DFT results

amorphous SiO2 surface with an OH density of 4.1 nm⁻², reaction O-H* + WCl5 → O-WCl4* + HCl at a full inhibitor layer of acetic acid (bound by AcOH + OH* → C2H3O2* + H2O; 3.4 per nm²), less one molecule per cell,, 10 Pa gas pressure, 1.45 nm² cell by transition-state theory on r2SCAN+rVV10 (remark: not checked against measurements; an unconfirmed saddle; one patch of a glass that a learned potential made; the slab has a lower form; with estimated vibrations) → log10(net TOF / s⁻¹) at 250 °C, without competing reactions -1.6, log10(net TOF / s⁻¹) at 400 °C, without competing reactions -1.5, log10(net TOF / s⁻¹) at 550 °C, without competing reactions -1.3
NH2/NH-terminated amorphous Si3N4 (4.3 NH2/nm², 4.3 NH/nm²), reaction N-H* + SiH(NMe2)3 → N-SiH(NMe2)2* + HNMe2 (SiH(NMe2)3 = tris(dimethylamino)silane), 10 Pa gas pressure, 1.16 nm² cell by transition-state theory on HSE06-D3(BJ)//r2SCAN+rVV10 (remark: r2SCAN+rVV10 missed its lab check on sticking probabilities; its edge-sharing tetrahedra may be unusually reactive; one patch of a glass that a learned potential made; the adsorbed and transition states count from slightly different forms of the surface; the slab has a lower form) → log10(net TOF / s⁻¹) at 150 °C, without competing reactions -7.4, log10(net TOF / s⁻¹) at 250 °C, without competing reactions -6.5, log10(net TOF / s⁻¹) at 350 °C, without competing reactions -5.9, log10(net TOF / s⁻¹) at 450 °C, without competing reactions -5.4
clean (0001) facet of Ru, reaction Ru(dmpd)2 → C14H21Ru* + H* (by C-H scission; Ru(dmpd)2 = bis(2,4-dimethylpentadienyl)ruthenium), 10 Pa gas pressure, 1.01 nm² cell by transition-state theory on r2SCAN+rVV10 (remark: this method missed its lab check on sticking probabilities; crowded by its periodic images; the adsorbed molecule has a nearly broken bond) → log10(net TOF / s⁻¹) at 150 °C, without competing reactions 4.2, log10(net TOF / s⁻¹) at 250 °C, without competing reactions 4.1, log10(net TOF / s⁻¹) at 350 °C, without competing reactions 4.1, log10(net TOF / s⁻¹) at 450 °C, without competing reactions 4.1